First-principles data

crystal	symmetry	functional	result
CdMgZn<sub>2</sub>Se<sub>4</sub>	P-42m, no. 111	DFT (PBE)	calculated density 4.678 g/cm^3; mean NN distance 2.533 Å; lattice parameter along the a axis 5.891 Å; cell length c 5.968 Å; Zn–neighbour distance averaged over the 4 closest atoms 2.503 Å; Mg–neighbour distance averaged over the 4 closest atoms 2.587 Å
Sr<sub>4</sub>Hf<sub>2</sub>ZrSnO<sub>12</sub>	P2/m, no. 10	DFT (PBEsol)	calculated density 6.832 g/cm^3; mean NN distance 2.152 Å; lattice parameter along the a axis 5.783 Å; unit-cell edge length b 5.758 Å; cell length c 8.097 Å; lattice angle β of the conventional cell 90.06 °